plasma-free ALD of HfSi on the Si-terminated (210) face of HfSi (axes ordered b < c < a) with sequential HfBr4, SiCl4 and H2 pulses, doses: 10 Pa for 2 s then 100 Pa for 10 s then 100 Pa for 10 s, with 5 s purges
functional: a mean-field microkinetic model on rev-vdW-DF2 (worse than guessing on published processes)
remark: this model missed its lab check; some by-products' volatility is assumed; no growth of HfSi; that may be false, as this functional puts deposition too far uphill
net Hf loading per cycle at T = 100 °C: 0.00 atoms/nm²
net Si loading per cycle at T = 100 °C: 0.00 atoms/nm²
net Hf loading per cycle at T = 200 °C: 0.00 atoms/nm²
net Si loading per cycle at T = 200 °C: 0.032 atoms/nm²